{"formula": "antiperovskite MgCo3C", "xc": "r2SCAN meta-GGA", "remark": "not an altermagnet", "spin polarisation of a current along its best direction [%]": 0.00, "largest altermagnetic splitting [eV]": 0.00, "mean altermagnetic splitting [eV]": 0.000}
{"formula": "CoTeO3", "sg": "Pnma", "xc": "r2SCAN meta-GGA", "net magnetic moment [μB/atom]": 0.00}
{"formula": "MgV4O10", "sg": "Amm2", "xc": "r2SCAN+U", "density [g/cm³]": 3.18, "energy above competing phases [meV/atom]": 67}
{"formula": "trigonal K3YSb2O6", "sg": "P-3m1", "case": "(0001) face", "xc": "r2SCAN meta-GGA", "ionization energy [eV]": 3.77}
{"formula": "Ni3Rh13", "sg": "Amm2", "xc": "r2SCAN meta-GGA", "largest atomic moment [μB]": 0.96, "magnetisation [T]": 0.00, "size of the spin polarisation at Fermi level [%]": 0.00, "lead of parallel spins over the best other order [meV per magnetic atom]": -4}
{"formula": "tetragonal Nb8Mn", "sg": "I4/mmm", "case": "(100) face", "xc": "r2SCAN meta-GGA", "surface energy [J/m2]": 2.53}
{"formula": "trigonal CaCd2As2", "sg": "P-3m1", "xc": "r2SCAN+rVV10", "shear modulus [GPa]": 34, "Young's modulus [GPa]": 85}
{"formula": "tetragonal Ti4NbC4", "sg": "I4/m", "xc": "r2SCAN meta-GGA", "shear modulus [GPa]": 159, "Young's modulus [GPa]": 385}
{"formula": "SrZn2", "sg": "P6/mmm", "xc": "r2SCAN meta-GGA", "density [g/cm³]": 4.82, "cohesive energy [eV/atom]": 1.83, "states at Fermi level [per eV per atom]": 0.699}
{"formula": "monoclinic LaNiO2(O2)", "sg": "P21/c", "xc": "r2SCAN meta-GGA", "density [g/cm³]": 6.06, "energy above competing phases [meV/atom]": 136, "cohesive energy [eV/atom]": 5.27}
{"formula": "Sc2GeTe4", "sg": "C2/m", "case": "(100) surface", "xc": "r2SCAN meta-GGA", "ionization energy [eV]": 4.95}
{"formula": "cubic BiCu7O12", "sg": "Im-3", "xc": "r2SCAN+U", "largest atomic moment [μB]": 0.86, "magnetisation [T]": 0.00}
{"formula": "orthorhombic AcNiZn2", "sg": "Cmcm", "xc": "r2SCAN meta-GGA", "shear modulus [GPa]": 29, "Young's modulus [GPa]": 78}
{"formula": "V2GeN", "sg": "P63/mmc", "case": "double counting: fixed, bands: r2scan, kelvin: 600", "xc": "r2SCAN+DMFT at 600 K with no U on the anions and a fixed double counting", "magnetic ions' share of the states at the poorer edge of the gap by DMFT, taken as 0 if there is no gap or a wide band sets it [%]": 0.00}
{"formula": "hexagonal TiNiGa", "sg": "P-62m", "xc": "r2SCAN meta-GGA", "density [g/cm³]": 7.17, "energy above competing phases [meV/atom]": -36, "cohesive energy [eV/atom]": 4.63, "states at Fermi level [per eV per atom]": 0.49}
{"formula": "RbNiH3", "sg": "P63/mmc", "xc": "r2SCAN meta-GGA", "shear modulus [GPa]": 17, "Young's modulus [GPa]": 44}
{"formula": "hexagonal WRu3", "sg": "P-6m2", "xc": "r2SCAN meta-GGA", "density [g/cm³]": 14.31, "energy above competing phases [meV/atom]": 131, "cohesive energy [eV/atom]": 6.63, "states at Fermi level [per eV per atom]": 0.98}
{"formula": "L10-ordered MnGa", "case": "(101) face", "xc": "r2SCAN meta-GGA", "surface energy [J/m2]": 1.14}
{"formula": "rhombohedral SrLaTe2", "sg": "R-3m", "xc": "r2SCAN meta-GGA", "density [g/cm³]": 5.62, "energy above competing phases [meV/atom]": 42, "cohesive energy [eV/atom]": 4.46, "states at Fermi level [per eV per atom]": 0.51}
{"formula": "ilmenite NaSbO3", "sg": "R-3", "xc": "the RPA on formation and cohesion (on r2SCAN's orbitals)", "formation energy by the RPA [eV per atom]": -1.82, "cohesive energy by the RPA [eV per atom]": 4.04}
{"formula": "zinc blende MnTe", "xc": "r2SCAN+rVV10", "largest atomic moment [μB]": 4.34, "magnetisation [T]": 0.00, "lead of parallel spins over the best other order [meV per magnetic atom]": -110, "expt.": "MnTe (NiAs type, P63/mmc): ordered moment 5 μB (for Mn)"}
{"formula": "hexagonal Rb2NaP", "sg": "P63/mmc", "case": "(0001) face", "xc": "r2SCAN+rVV10", "surface energy [J/m2]": 0.17}
{"formula": "monoclinic GeAs", "sg": "C2/m", "xc": "rev-vdW-DF2", "formation energy [eV/atom]": -0.04}
{"formula": "hafnon (HfSiO4)", "case": "gap: HSE06, wavelength: 266, thickness: 500", "xc": "r2SCAN with independent particles and HSE06's gap, at 266 nm", "refractive index at 266 nm, if that lies below the direct gap": 1.98, "birefringence at 266 nm, if that lies below the direct gap": 0.058}
{"formula": "tetragonal Sr2SiO3Cl2", "sg": "I4/m", "xc": "r2SCAN meta-GGA", "volume [Å³/atom]": 18.7}
{"formula": "rhombohedral LaFeO3", "xc": "the RPA on the spins' coupling (on r2SCAN+U's orbitals)", "lead of parallel spins by the RPA [meV per magnetic atom]": -215, "coupling across one anion by the RPA [meV]": -35.9}
{"formula": "hexagonal YCo2Ga3", "sg": "P6/mmm", "xc": "r2SCAN meta-GGA", "largest atomic moment [μB]": 0.92, "magnetisation [T]": 0.00, "size of the spin polarisation at Fermi level [%]": 0.00, "lead of parallel spins over the best other order [meV per magnetic atom]": -14}
{"formula": "Y2MnRu3", "sg": "P63/mmc", "xc": "r2SCAN meta-GGA", "net magnetic moment [μB/atom]": 0.40}
{"formula": "cubic FeCo3Ga4", "sg": "Im-3m", "xc": "OFR2", "density [g/cm³]": 9.28, "states at Fermi level [per eV per atom]": 0.26}
{"formula": "monoclinic Ti3MoB4", "sg": "Pm", "xc": "the RPA on the bulk modulus (on r2SCAN's orbitals)", "bulk modulus by the RPA [GPa]": 240}
{"formula": "monoclinic HfMo2O8", "sg": "C2/c", "xc": "r2SCAN meta-GGA", "formation energy [eV/atom]": -2.55}
{"formula": "HfW7", "sg": "Im-3m", "xc": "PBEsol+DMFT at 600 K with a fixed double counting", "magnetic ions' share of the states at the poorer edge of the gap by DMFT, taken as 0 if there is no gap or a wide band sets it [%]": 0.00}